1. Rh₅Au₄ [I4/mmm]: SCAN (remark: doubtful: it includes the strain energy of another functional's geometry) formation enthalpy 0.18 eV atom⁻¹
2. Li₂GeSe₃ [Cc]: HISS cell volume per atom 23.5 Å3/atom
3. NbSiC₂ [R3m]: PET-MAD-S 1.6 (machine-learned potential) (remark: without LO-TO splitting) highest-frequency Γ mode without LO–TO splitting 770 cm⁻¹
4. Zn₃BiI₃ [Pm]: r2SCAN meta-GGA (remark: doubtful) mean clamped-ion dielectric constant 6.486, direction-averaged n(0) 2.547
5. TaNbWMo [I4/mmm], -1% biaxial strain in the (001) plane: optPBE-vdW cell volume per atom 16.8 Å3/atom
6. NbNiSn [F4̄3m], at 1.5 GPa: r2SCAN meta-GGA cell volume per atom 17.6 Å3/atom
7. Sc₂YAl₂N₅ [R3̄m]: r2SCAN meta-GGA D_calc 4.675 g cm⁻³, average distance from each atom to its closest neighbor 2.178 angstrom, a-axis lattice constant 3.132 angstrom, lattice parameter c 38.00 angstrom, ⟨dNN⟩ (Y site, 6-fold coordination) 2.335 angstrom
8. RhCu₂ [C2/m]: MS1 cell volume per atom 12.2 Å3/atom
9. TiClI₃ [P6₃mc]: DFT-LDA cell volume per atom 36.4 Å3/atom
10. Ru4GeSi3 [R3], at 4 GPa: rev-vdW-DF2 theoretical energy gap 0.19 eV
11. ZrTiSn₂C₄ [P3m1]: r2SCAN meta-GGA min. optical phonon freq. at Γ (imag. as negative) 66.10 cm⁻¹
12. LaMnFeSn2 [I-4m2]: HSE03 (remark: not the ground state) theoretical energy gap 0.00 eV
13. Rb₄OCl₂ [I4/mmm]: SevenNet-l3i5 (machine-learned potential) G_Hill 7.06 GPa, Young's modulus (Voigt–Reuss–Hill average) 18.42 GPa, single-crystal elastic constant C11 28.51 GPa, single-crystal elastic constant C12 5.63 GPa, single-crystal elastic constant C13 9.85 GPa, single-crystal elastic constant C33 35.16 GPa
14. NaTaOCl₄ [C2]: BEEF-vdW formation enthalpy -1.90 eV atom⁻¹
15. Ba2SrSO6 [Fm-3m], at 3 GPa: r2SCAN meta-GGA cell volume per atom 13.4 Å3/atom
16. Ba2GaTaO6 [Fm-3m], on the lattice of Ba2InTaO6: r2SCAN meta-GGA average distance from each atom to its closest neighbor 2.225 angstrom, ⟨dNN⟩ (Ga site, 6-fold coordination) 2.115 angstrom